DFT results

We ran DFT-LDA on a (11-20)-oriented surface of LiCaAlF6 (lithium calcium aluminium fluoride) (P312, no. 149) (d_slab = 10.0 Å) and found that its calculated lowest direct bandgap is 6.170 eV. In the lab, bulk LiCaAlF6 (Li2ZrF6 type, P-31c) shows a band gap of 12.65 eV.

We ran PBE+D3(BJ) on a sheet of SnPtSe4 (C2/m, no. 12) (2 layers thick) and found that its ionization energy is 5.33 eV.

When a fluorine substitutional on oxygen (next to 1 Al and 2 Nb) in AlNbO4 (aluminum orthoniobate) (Cmmm, no. 65) (1 in every 16 substituted) is calculated with DFT-LDA, the M_tot per cell is 0.969 μB and the largest single-site spin moment (m_max) is 0.152 μB.

When Sb substituting for Mo in NbMoN2 (P-6m2) (1 in 9) is calculated with GGA-PBEsol, the ΔE_sub is 3.92 eV.

When a (10-10)-oriented hcp elemental ruthenium surface (d_slab = 9.4 Å) is calculated with GGA-PBE, the mean nearest-neighbor separation is 2.622 Å, the vertical distance between the film's topmost and bottommost nuclei is 7.612 Å and the shortest interatomic distance is 2.601 Å.

We ran r2SCAN meta-GGA on a sulfur substitutional on selenium (site 2 of 3) in PtSeTe (Cm, no. 8) (1 in every 9 substituted) and found that its N(E) within ~0.4 eV of E_F is 0.326 states/eV per atom.

When a nitrogen substitutional on carbon (site 1 of 3) in SnC (tin monocarbide) (P3m1, no. 156) (1 in every 12 substituted) is calculated with MACE-MPA-0 (machine-learned potential), the ΔE_sub is -0.86 eV.

We ran HSE03 on a sheet of CaMg2I6 (C2/m) (2 layers) and found that its calculated lowest direct bandgap is 4.455 eV.